r2SCAN+rVV10 gives wurtzite AlN with Nd on 33.3% of the cation sites (stress-free, one quasi-random Al32Nd16N48 cell) a mean Z* of Al normal to the c axis of 2.65 e, an average Born effective charge of Al along the c axis of 2.75 e, a mean Z* of Nd normal to the c axis of 3.49 e, an average Born effective charge of Nd along the c axis of 3.57 e, a mean Z* of N normal to the c axis of -2.93 e and an average Born effective charge of N along the c axis of -3.02 e. r2SCAN+rVV10 gives wurtzite Al0.67Sc0.33N with Ga on 16.7% of the cation sites (stress-free, one quasi-random Al24Sc16Ga8N48 cell) a mean Z* of Al normal to the c axis of 2.65 e, an average Born effective charge of Al along the c axis of 2.73 e, a mean Z* of Sc normal to the c axis of 3.01 e, an average Born effective charge of Sc along the c axis of 3.27 e, a mean Z* of Ga normal to the c axis of 2.66 e and an average Born effective charge of Ga along the c axis of 2.86 e. r2SCAN+rVV10 gives La-doped wurtzite Al0.67Sc0.33N with La on 4.17% of cation sites (no applied stress, one SQS realization with cell contents Al30Sc16La2N48) a mean Z* of Al normal to the c axis of 2.65 e, an average Born effective charge of Al along the c axis of 2.74 e, a mean Z* of Sc normal to the c axis of 3.04 e, an average Born effective charge of Sc along the c axis of 3.29 e, a mean Z* of La normal to the c axis of 3.86 e and an average Born effective charge of La along the c axis of 3.77 e. r2SCAN+rVV10 gives wurtzite AlN co-doped with Zn (16.7% of cation sites) and Hf (16.7% of cation sites) ((0001) film, +1% epitaxial strain, one Al32Zn8Hf8N48 SQS supercell) a mean Z* of Al normal to the c axis of 2.64 e, an average Born effective charge of Al along the c axis of 2.78 e, a mean Z* of Zn normal to the c axis of 1.86 e, an average Born effective charge of Zn along the c axis of 1.97 e, a mean Z* of Hf normal to the c axis of 3.61 e and an average Born effective charge of Hf along the c axis of 4.18 e. r2SCAN+rVV10 gives wurtzite AlN co-doped with B (8.33% of cation sites) and Gd (8.33% of cation sites) (no applied stress, one SQS realization with cell contents Al40B4Gd4N48) a mean Z* of Al normal to the c axis of 2.58 e, an average Born effective charge of Al along the c axis of 2.74 e, a mean Z* of B normal to the c axis of 2.30 e, an average Born effective charge of B along the c axis of 2.44 e, a mean Z* of Gd normal to the c axis of 3.24 e and an average Born effective charge of Gd along the c axis of 3.23 e. r2SCAN+rVV10 gives wurtzite AlN with Lu on 8.33% of the cation sites ((0001) film at +3% biaxial strain, one quasi-random Al44Lu4N48 cell) a mean Z* of Al normal to the c axis of 2.57 e, an average Born effective charge of Al along the c axis of 2.76 e, a mean Z* of Lu normal to the c axis of 2.79 e, an average Born effective charge of Lu along the c axis of 3.26 e, a mean Z* of N normal to the c axis of -2.59 e and an average Born effective charge of N along the c axis of -2.80 e. r2SCAN+rVV10 predicts that wurtzite AlN with Li on 8.33% of the cation sites and P on 8.33% of the cation sites (stress-free, one quasi-random Al40Li4P4N48 cell) has a mean Z* of Al normal to the c axis of 2.57 e, an average Born effective charge of Al along the c axis of 2.74 e, a mean Z* of Li normal to the c axis of 0.90 e, an average Born effective charge of Li along the c axis of 1.00 e, a mean Z* of P normal to the c axis of 3.52 e and an average Born effective charge of P along the c axis of 3.44 e. r2SCAN+rVV10 predicts that the P21/c monoclinic phase of Hf0.5Zr0.5O2 with Al dopants on 6.25% of cation sites and Ta co-dopants on 6.25% (on a (001) polar-phase template at +2% epitaxial strain, in its own energetically favored orientation, one Hf14Zr14Al2Ta2O64 quasirandom configuration) has a mean Born dynamical charge of Al of 3.49 e, a mean Born dynamical charge of Hf of 5.16 e, a mean Born dynamical charge of Zr of 5.23 e, a mean Born dynamical charge of Ta of 6.27 e and a mean Born dynamical charge of O of -2.58 e.